Simulation summary

With ωB97M-V/SMD//B3LYP-D4 with no outer waters, we obtain for the aqueous equilibrium [Fe(H2O)6]³⁺ + C8H4O4²⁻ ⇌ [Fe(C8H4O4)(H2O)4]⁺ + 2 H2O (ligand, in any protonation state: phthalate) (remark: this method missed its lab check; the method's mean absolute error on like measurements is 9.3 log units) a base-10 logarithm of the binding constant K at 25 °C of 24.6 and a standard reaction Gibbs energy at 25 °C of -140.3 kJ mol⁻¹.
Calculations on [Cr(C6H4O2)(H2O)4]⁺(aq) + C6H4O2²⁻(aq) ⇌ [Cr(C6H4O2)2(H2O)2]⁻(aq) + 2 H2O (ligand, in any protonation state: catecholate) with r2SCAN-D4/SMD//B3LYP-D4 with no outer waters (remark: the same calculation in ωB97M-V/SMD missed its lab check; the method's mean absolute error on like measurements is 10.1 log units) yield a base-10 logarithm of the binding constant K at 25 °C of 31.1.
Calculations on the aqueous equilibrium [Ce(H2O)8]³⁺ + SO3²⁻ ⇌ [Ce(SO3)(H2O)7]⁺ + H2O (ligand, in any protonation state: sulfite) with LC-ωPBE-D3(BJ)/SMD//B3LYP-D4 with no outer waters (remark: the same calculation in ωB97M-V/SMD missed its lab check; the method's mean absolute error on like measurements is 10.4 log units) yield a base-10 logarithm of the binding constant K at 25 °C of 16.3.
Calculations on the aqueous-phase ligand exchange [Pb(H2O)6]²⁺ + HPO4²⁻ → [Pb(HPO4)(H2O)5] + H2O (ligand, in any protonation state: phosphate) with r2SCAN-D4/SMD//B3LYP-D4 with 12 explicit outer waters (remark: the same calculation in ωB97M-V/SMD missed its lab check; the method's mean absolute error on like measurements is 2.9 log units) yield a base-10 logarithm of the binding constant K at 25 °C of 6.7.
Calculations on [Fe(C2H3N3)(H2O)5]²⁺(aq) + C2H3N3(aq) ⇌ [Fe(C2H3N3)2(H2O)4]²⁺(aq) + H2O (ligand, in any protonation state: 1,2,4-triazole) with LC-ωPBE-D3(BJ)/SMD//B3LYP-D4 with no outer waters (remark: the same calculation in ωB97M-V/SMD missed its lab check; the method's mean absolute error on like measurements is 10.4 log units) yield a base-10 logarithm of the binding constant K at 25 °C of -1.7.
With LC-ωPBE-D3(BJ)/SMD//B3LYP-D4 with no outer waters, we obtain for the aqueous-phase ligand exchange [VO(H2O)5]²⁺ + SO4²⁻ → [VO(SO4)(H2O)4] + H2O (ligand, in any protonation state: sulfate) (remark: the same calculation in ωB97M-V/SMD missed its lab check; the method's mean absolute error on like measurements is 10.4 log units) a base-10 logarithm of the binding constant K at 25 °C of 14.7.
With ωB97M-V/C-PCM//B3LYP-D4 with no outer waters, we obtain for the aqueous equilibrium [Cd(C6H4O2)(H2O)3] + C6H4O2²⁻ ⇌ [Cd(C6H4O2)2(H2O)2]²⁻ + H2O (ligand, in any protonation state: catecholate) (remark: the same calculation in ωB97M-V/SMD missed its lab check) a base-10 logarithm of the binding constant K at 25 °C of 22.4.
With r2SCAN-D4/SMD//B3LYP-D4 with 12 explicit outer waters, we obtain for the formation of [Rh(C2H3O2)(H2O)5]²⁺ from [Rh(H2O)6]³⁺ and C2H3O2⁻ in aqueous solution with release of H2O (ligand, in any protonation state: acetate) (remark: the same calculation in ωB97M-V/SMD missed its lab check; the method's mean absolute error on like measurements is 2.9 log units) a base-10 logarithm of the binding constant K at 25 °C of 5.9.
Calculations on the formation of [Pt(C10H12N2O8)]²⁻ and 4 H2O from aqueous [Pt(H2O)4]²⁺ and C10H12N2O8⁴⁻ (ligand, in any protonation state: ethylenediaminetetraacetate) with ωB97M-V/SMD//B3LYP-D4 with no outer waters (remark: this method missed its lab check; the method's mean absolute error on like measurements is 9.3 log units) yield a base-10 logarithm of the binding constant K at 25 °C of 58.0 and a standard reaction Gibbs energy at 25 °C of -331.0 kJ mol⁻¹.
With r2SCAN-D4/SMD//B3LYP-D4 with no outer waters, we obtain for the formation of [Cd(C10H12N2O8)(H2O)]²⁻ and 6 H2O from aqueous [Cd(H2O)7]²⁺ and C10H12N2O8⁴⁻ (ligand, in any protonation state: ethylenediaminetetraacetate) (remark: the same calculation in ωB97M-V/SMD missed its lab check; the method's mean absolute error on like measurements is 10.1 log units) a base-10 logarithm of the binding constant K at 25 °C of 40.6.
With PBE0-D3(BJ)/SMD//B3LYP-D4 with no outer waters, we obtain for the aqueous equilibrium [Au(NO3)(H2O)] + NO3⁻ ⇌ [Au(NO3)2]⁻ + H2O (ligand, in any protonation state: nitrate) (remark: the same calculation in ωB97M-V/SMD missed its lab check; the method's mean absolute error on like measurements is 10.0 log units) a base-10 logarithm of the binding constant K at 25 °C of 1.4.
With ωB97M-V/SMD//B3LYP-D4 with 12 explicit outer waters, we obtain for the formation of [Cr(H2PO4)2(H2O)4]⁺ from [Cr(H2PO4)(H2O)5]²⁺ and H2PO4⁻ with release of H2O in aqueous solution (ligand, in any protonation state: phosphate) (remark: this method missed its lab check; the method's mean absolute error on like measurements is 2.5 log units) a base-10 logarithm of the binding constant K at 25 °C of 2.1 and a standard reaction Gibbs energy at 25 °C of -12.3 kJ mol⁻¹.